r2SCAN predicts that a free-standing 1.13 nm thick (11-20) film of MoP in P-6m2 (7 atomic layers, with 5.6 Cl atoms/nm² adsorbed in an ordered layer on the top face) (remark: magnetic here, unlike the bulk, perhaps spuriously) has a height of Cl above the film's highest atom of 1.55 Å and a shortest distance from adsorbed Cl to Mo of 2.47 Å.